Computed values

Task: estimate the PBEsol result for ScZrTaO₆ (#163).
Answer: volume 12.1 Å3/atom

Task: estimate the MS-B86bl result for Hf2ZrMo3N6 (P-62m).
Answer: volume 11.0 Å3/atom